At the r²SCAN level, decohesion at a (111) layer of interstitial fluorine atoms in Ir [Fm-3m, #225] (F areal density 3.91 nm⁻², i.e. 1 per 4 in-plane primitive cells, uncharged cell, interlayer spacing 2.22 Å at the cut) (remark: r2SCAN probably overstates the clean faces' magnetism) shows a cohesive stress at a rigid separation of 0.25 Å of 12.5 GPa, a cohesive stress at a rigid separation of 0.45 Å of 15.4 GPa, a cohesive stress at a rigid separation of 0.49 Å of 15.4 GPa, a cohesive stress at a rigid separation of 0.65 Å of 14.7 GPa, a cohesive stress at a rigid separation of 0.9 Å of 12.0 GPa and a cohesive stress at a rigid separation of 2.2 Å of 2.20 GPa.
According to r²SCAN, (001) cleavage through a layer of substitutional W on Mo sites in MoSi2 [I4/mmm, #139] (C11b, W areal density 2.44 atoms/nm², i.e. 1 per 4 primitive cells of the cleavage plane, no net charge, cleavage between layers separated by 1.33 Å, symmetric Si termination) has a cohesive stress at a rigid separation of 0.25 Å of 27.6 GPa, a cohesive stress at a rigid separation of 0.45 Å of 34.8 GPa, a cohesive stress at a rigid separation of 0.58 Å of 35.7 GPa, a cohesive stress at a rigid separation of 0.65 Å of 35.4 GPa, a cohesive stress at a rigid separation of 0.9 Å of 32.1 GPa and a cohesive stress at a rigid separation of 1.4 Å of 18.9 GPa.
At the r²SCAN level, (0001) cleavage through a layer of substitutional Ta on Ru sites in Ru [P6_3/mmc, #194] (Ta areal density 3.95 nm⁻², i.e. 1 per 4 in-plane primitive cells, uncharged cell, interlayer spacing 2.13 Å at the cut) shows a cohesive stress at a rigid separation of 2.2 Å of 7.85 GPa.
At the r²SCAN level, (111) cleavage through a layer of substitutional Ir on Co sites in CoSi2 [Fm-3m, #225] (fluorite (C1) structure, 2.05 Ir atoms/nm², i.e. 1 per 4 primitive cells of the cleavage plane, no net charge in the cell, fracture between atomic planes separated by 1.53 Å, both surfaces terminated by Si) shows a cohesive stress at a rigid separation of 0.25 Å of 26.4 GPa, a cohesive stress at a rigid separation of 0.41 Å of 29.3 GPa, a cohesive stress at a rigid separation of 0.45 Å of 29.2 GPa, a cohesive stress at a rigid separation of 0.65 Å of 26.5 GPa, a cohesive stress at a rigid separation of 0.9 Å of 20.7 GPa and a cohesive stress at a rigid separation of 1.4 Å of 8.45 GPa.